Simulation summary

r2SCAN+U predicts that K$_2$Mn(OH)$_6$ (R$\bar{3}$) has an electron effective mass of 4.20 m_e.
r²SCAN gives Na$_2$CdSiO$_4$ (I$\bar{4}$) an electron effective mass of 0.45 m_e.
r²SCAN predicts that Li$_2$AlF$_5$ (Cmcm) has an electron effective mass of 0.68 m_e.
r2SCAN+rVV10 gives Cs$_2$ZrI$_4$Cl$_2$ (C2/m) an electron effective mass of 2.10 m_e.
r2SCAN+rVV10 gives Fr$_2$ZrS$_3$ (Cmcm) an electron effective mass of 0.92 m_e.
r2SCAN+rVV10 gives SnNbI$_6$ (C2/m) an electron effective mass of 3.00 m_e.
r2SCAN+rVV10 predicts that Cs$_3$Tl$_3$PbBr$_8$ (R$\bar{3}$m) has an electron effective mass of 0.53 m_e.
r2SCAN+rVV10 predicts that KTlIn$_2$Cl$_4$ (P2/m) has an electron effective mass of 0.39 m_e.
r²SCAN predicts that Ac$_2$SeO$_6$ (Fm$\bar{3}$m) has an electron effective mass of 0.51 m_e.
r²SCAN gives Mn(H2PO2)2 (R-3) an electron effective mass of 4.00 m_e.
r²SCAN predicts that Ca$_3$Al$_2$As$_4$ (C2/c) has an electron effective mass of 0.94 m_e.
r2SCAN+rVV10 gives Cu$_2$BeGeTe$_4$ (I$\bar{4}$) an electron effective mass of 0.21 m_e.
r2SCAN+rVV10 predicts that CrScK₂Se₄ (No. 10) has an electron effective mass of 1.10 m_e.
r2SCAN+rVV10 predicts that CsCdAsCl$_6$ (P312) has an electron effective mass of 2.20 m_e.
r2SCAN+U predicts that YVO$_3$ (Imma) has an electron effective mass of 4.30 m_e.
r²SCAN predicts that CuPO4 (I-4) has an electron effective mass of 5.80 m_e.
r2SCAN+U predicts that beta′-LiNiPO$_4$ has an electron effective mass of 4.00 m_e.
r²SCAN gives LiBa$_2$Ge$_3$ (Fddd) an electron effective mass of 1.70 m_e.
r2SCAN+rVV10 predicts that CsY$_2$InSe$_4$ (P$\bar{6}$m2) has an electron effective mass of 0.73 m_e.
r²SCAN gives NaLiMoO4 (Cmcm) an electron effective mass of 8.10 m_e.
r²SCAN gives NaAlAsH (P6$_3$mc) an electron effective mass of 0.35 m_e.
r2SCAN+rVV10 predicts that Cs$_2$KAlP$_2$ (Ibam) has an electron effective mass of 0.38 m_e.
r²SCAN predicts that Pu₃NaRb₂O₁₂ (No. 166) has an electron effective mass of 2.10 m_e.
r2SCAN+rVV10 predicts that Na$_2$MnSnS$_4$ (C2) has an electron effective mass of 0.55 m_e.